## orthorhombic intermetallic Sc3CoCu2 in Cmmm, #65
r2SCAN meta-GGA results
relative change in magnetic moment per unit volumetric strain, (dM/M)/(dV/V): 1.90
bulk modulus B: 94.9 GPa